We ran DFT (LDA) on Mg₃SSe₂ [Immm] (-2% biaxial strain in the (001) plane) and found that its volume is 18.6 Å³/atom.
We ran PET-OMAD-S (machine-learned potential) on Sc₃In₃Al₂N₈ [P2/m] (-3% uniaxial strain along [010]) and found that its energy relative to the unstrained cell is 10.83 meV/atom and its uniaxial stress, positive in tension is -10.82 GPa.